Simulation summary

- Sc$_{3}$AgIn$_{2}$ [P-3m1]: DFT (PBEsol) V/N 21.0 Å3/atom
- MnFe$_{5}$ [P1]: DFT (PBEsol) (remark: doubtful: a reported test of magnetic order or of stability may not show what is said of it) V/N 9.9 Å3/atom
- KV$_{2}$Br$_{2}$Cl$_{4}$ [C2]: r2SCAN meta-GGA V/N 27.9 Å3/atom
- VZn5Pt3 [Imm2]: r²SCAN+rVV10 V/N 14.0 Å3/atom
- TaCoAl [P-62m]: MACE-MPA-0 (machine-learned potential) V/N 14.2 Å3/atom
- Sc$_{6}$GeTe$_{4}$S [C2/m]: DFT (PBEsol) V/N 22.5 Å3/atom
- Ru$_{4}$AuAl$_{5}$ [P4/mmm]: DFT (PBEsol) V/N 13.7 Å3/atom
- Ba8GaFe3Se4 [Cm]: DFT (PBEsol) V/N 34.7 Å3/atom
- Zr$_{8}$Zn$_{2}$CdInC$_{4}$ [Imm2]: DFT (PBEsol) V/N 17.3 Å3/atom
- Cu$_{2}$Al$_{3}$ [Fmmm]: MACE-MPA-0 (machine-learned potential) V/N 14.1 Å3/atom
- Sr$_{2}$NiO$_{4}$ [I4/mmm]: DFT (PBEsol) V/N 12.6 Å3/atom
- LaAg$_{3}$Sb$_{2}$ [P-3m1]: r2SCAN meta-GGA V/N 23.9 Å3/atom
- ZrCoSi3 [Cmmm]: DFT (PBEsol) V/N 14.7 Å3/atom
- EuZnAl$_{3}$ [F222]: HSE06 hybrid DFT V/N 21.0 Å3/atom
- V$_{3}$Mo$_{2}$Ru [P4/mmm]: r2SCAN meta-GGA V/N 14.0 Å3/atom
- SrLa$_{2}$Ir$_{6}$Si$_{6}$ [Fmmm]: DFT (PBEsol) (remark: doubtful: it relaxed to a cell whose proportions differ from the given one's by over 8%) V/N 17.3 Å3/atom